Crystal; Functional; E_b per molecule [kJ mol⁻¹]
(HF)₂(HCl)₃ structure; counterpoise-corrected MP2/CBS with CCSD(T) correction for pairs and strains; 15.8
(HF)(H₂O)₂ structure; counterpoise-corrected MP2/CBS with CCSD(T) correction for pairs and strains; 24.1